Simulation summary

formula & symmetry & system & theory & μ(Mo) [μB] \\
\hline
cubic Rh & Fm-3m, #225 & solute Mo on the (111) surface, unreconstructed, with the B step (close-packed, with a triangular microfacet), on the vicinal (332) surface with terraces 12.3 Å wide, one Mo per 8.0 Å of step, with Mo as an adatom on the terrace, in an hcp hollow & RPBE on rescaled PBEsol geometries & 0.0 \\